## TaWSi₂C₄ (#156)
r²SCAN results
length of lattice vector a: 3.150 Å
c: 11.03 Å
mass density: 8.215 g/cm³
⟨dNN⟩: 1.943 Å

## HfCoGe2 (P4/nmm)
r²SCAN results
length of lattice vector a: 3.773 Å
c: 8.773 Å
mass density: 10.18 g/cm³
⟨dNN⟩: 2.536 Å
distance from germanium to the closest atom in its first coordination shell: 2.342 Å
maximum first-shell Ge–neighbour separation r_max: 2.878 Å

## ordered GaAs₀.₅Sb₀.₅ (#8), +1.5% axial strain in the [100] direction
r²SCAN results
length of lattice vector a: 14.02 Å
unit cell dimension b: 4.170 Å
c: 7.209 Å
mass density: 5.385 g/cm³
⟨dNN⟩: 2.514 Å
distance from antimony to the closest atom in its first coordination shell: 2.620 Å

## SbAs₃O₄F₄ (#1)
rVV10 results
length of lattice vector a: 5.950 Å
unit cell dimension b: 6.140 Å
c: 6.467 Å
mass density: 4.002 g/cm³
⟨dNN⟩: 1.853 Å